First-principles data

crystal & case & theory & result \\
\hline
4H-SiC & B substituting for Si neighboring O at an interstitial site, polytype 4H, total charge Q = -1, local symmetry Cs & HSE06 at r2SCAN's lattice & B–O bond length at the defect 1.426 angstrom; O–C bond length at the defect 1.403 angstrom \\
bromellite (BeO) & B substituting for Be neighboring B substituting for Be, defect charge 0, C1 point symmetry & RPBE at r2SCAN's lattice & minimum B-O bond distance at the defect site 1.413 angstrom; mean bond length d_B–O over 2 bonds of the defect B whose shortest bond to O is the longer of the two 1.514 angstrom \\